Q: What does r2SCAN+U give for Ba2Cu2AlF11 in P32?
A: The number of 5p electrons per barium atom in filled states is 6.0, the occupied Ba 5p band centre relative to the VBM is -9.27 eV, the number of 3d electrons per copper atom in filled states is 9.1, the occupied Cu 3d band centre relative to the VBM is -2.41 eV, the number of 3p electrons per aluminum atom in filled states is 0.5 and the occupied Al 3p band centre relative to the VBM is -3.79 eV.